At the r²SCAN level, Li₄Ti₅Sb₂Te₅ [R3̄m] shows a magnetic moment of 0.00 μB/atom.
At the r2SCAN+U level, CaNiScO4 [P2/c] shows a magnetic moment of 0.00 μB/atom.
According to r2SCAN+U, NiTaO₄ [I4₁md] has a magnetic moment of 0.17 μB/atom.
At the r²SCAN level, BaNiC [P3] (remark: the magnetic order is undecided) shows a magnetic moment of 0.14 μB/atom.
According to r2SCAN+rVV10, Cu₂MoTe₅ [P6̄m2] has a magnetic moment of 0.00 μB/atom.
At the r2SCAN+D4 level, As₂Te₃ [R3̄c] shows a magnetic moment of 0.00 μB/atom.
At the r2SCAN+U+rVV10 level, VSbO₄Se [P2₁] (remark: the magnetic order is undecided) shows a magnetic moment of 0.00 μB/atom.
At the r²SCAN level, In₃Ge₂ [P2/m] shows a magnetic moment of 0.00 μB/atom.
At the r²SCAN level, SnSi₅ [P3̄m1] shows a magnetic moment of 0.00 μB/atom.
At the r2SCAN+rVV10 level, TiP₂ [P4/nmm] shows a magnetic moment of 0.00 μB/atom.
According to r²SCAN, Co2PdS4 [Imma] has a magnetic moment of 0.00 μB/atom.
According to r²SCAN, CoVWN₄ [Pmma] has a magnetic moment of 0.29 μB/atom.
At the HSE06 level, NaAg2F6 [C2/c] shows a magnetic moment of 0.00 μB/atom.
According to r²SCAN, Hf₂ZrNi₉ [R3̄m] has a magnetic moment of 0.00 μB/atom.
At the r2SCAN+U level, Cu₁₅CoFe₂Sc₁₈O₃₉ [P6̄2m] (remark: the magnetic order is undecided) shows a magnetic moment of 0.03 μB/atom.
At the r2SCAN+rVV10 level, CsBi₂VO₆ [P2₁/m] shows a magnetic moment of 0.00 μB/atom.
At the r²SCAN level, Y₃WN₅ [C2/m] shows a magnetic moment of 0.00 μB/atom.
At the r²SCAN level, Zn₃CoTaN₄ [Pm] (remark: the magnetic order is undecided) shows a magnetic moment of 0.22 μB/atom.
According to r2SCAN+U, Ni₂Sc₂O₅ [Cmc2₁] has a magnetic moment of 0.00 μB/atom.
According to r2SCAN+U+rVV10, MnGeTeO6 [P321] has a magnetic moment of 0.00 μB/atom.
At the r²SCAN level, LiGaSi₂ [Imm2] shows a magnetic moment of 0.00 μB/atom.
At the r²SCAN level, FeRu₃Al₂ [P4/mmm] shows a magnetic moment of 0.00 μB/atom.
According to r²SCAN, BaCaPd₂O₅ [Cmc2₁] has a magnetic moment of 0.00 μB/atom.
According to r²SCAN, Ti₅VNi₄ [P4/m] has a magnetic moment of 0.07 μB/atom.